Crystal & Symmetry & Method & Theoretical lowest direct bandgap [eV] \\
\hline
barium aluminum tantalate & #225 & HSE06 hybrid DFT & 5.145 \\